formula & case & functional & remark & result \\
\hline
H-Ge(100) surface (2×1, 1 H on each dimer atom) & etch step (*Ge)2(*GeH)Ge(OCH3) + HCl(g) → (*Ge)2GeCl(OCH3) + *GeH2 (HCl breaking the Ge-Ge dimer bond), 1.28 nm² cell & r2SCAN+rVV10 & not checked against measurements; a proton is already shared or passed in the adsorbed state & adsorption energy of the pre-reaction complex (negative if exothermic) -0.54 eV \\
a-SiO2 surface with an areal OH density of 4.1 × 10¹⁴ cm⁻² & reaction (O)2AlCl* + H2O → (O)2Al(OH)* + HCl (co-reactant's ligand exchange; following O-H* + AlCl3 → O-AlCl2* + HCl and then O-H* + O-AlCl2* → (O)2AlCl* + HCl; the grafted Al is bonded to two O and one OH of the surface), 1.45 nm² cell & HSE06-D3(BJ)//r2SCAN+rVV10 & not checked against measurements; includes a rearrangement of the surface; one patch of a glass that a learned potential made & energy of adsorption of the unreacted species (exothermic taken as negative) -1.35 eV \\
β-Si3N4(0001) with 6.0 × 10¹⁴ NH2/cm² and 6.0 × 10¹⁴ NH/cm² & etch step (*N)2(*NH)Si(CH3) + HF(g) → (*N)2(*NH)SiF + CH4(g) (HF replacing CH3), 1.50 nm² cell & RPBE//r2SCAN+rVV10 & not checked against measurements & adsorption energy of the pre-reaction complex (negative if exothermic) -0.50 eV; E(separated products) − E(separated reactants) -1.92 eV; ΔE_rxn from isolated reactants to adsorbed products (before desorption) -1.85 eV; desorption energy E_des of the volatile product -0.08 eV \\